DFT results

## single indium vacancy near the interface of fully strained In0.5Ga0.5As on (001)-oriented InP, interface 1, 3.7 Å into InP, 4×P coordination
HSE06 results
remark: one site in one model; shallow levels aren't counted; the defect moves or rebonds away from this site
stable charge across the gap of In0.5Ga0.5As: 1 e

## 4H-carborundum, O at an interstitial site next to Sc substituting for Si (O_i–Sc_Si), global-minimum configuration found for each charge state
DD-r²SCAN results
remark: not checked against measurements
lowest principal value of the elastic dipole (positive if it expands the crystal) (charge -1, Fermi level at the valence band top): 15.1 eV
middle principal value of the elastic dipole (positive if it expands the crystal) (charge -1, Fermi level at the valence band top): 24.1 eV
highest principal value of the elastic dipole (positive if it expands the crystal) (charge -1, Fermi level at the valence band top): 45.2 eV

## bixbyite indium sesquioxide [Ia-3, no. 206], Si substituting for In next to F substituting for O (Si_In–F_O), charge +2, C1 symmetry, local vibrational mode: the highest of 5, mainly a stretch of O-Si
r2SCAN results
remark: its lab check passed, but had no case like this
harmonic wavenumber: 803 cm-1
harmonic wavenumber (³⁰Si in place of ²⁸Si at the defect's Si): 794 cm-1
harmonic wavenumber (¹⁸O in place of ¹⁶O at an O 1.67 Å from the defect's Si): 779 cm-1

## the aqueous cleavage of the Zr-O bond of Zr(OH)3-OZr(OH)3 (a cluster model of ZrO2) by water, 6 further explicit waters, in pure water, hydrolysis
r²SCAN-D4/SMD//B3LYP-D4 results
remark: this method missed its lab check; the change with temperature is unreliable; the metal has fewer neighbors than in many solids, so may react far more easily than its film; the metal may hold too few waters; ωB97M-V's barriers on metals are below measured ones; forms with a further bridge, which can be much lower, were left out
log10 of the Eyring rate per bond in s⁻¹ (80 °C, in pure water): 7.1
log10 of the Eyring rate per bond in s⁻¹ (160 °C, in pure water): 8.0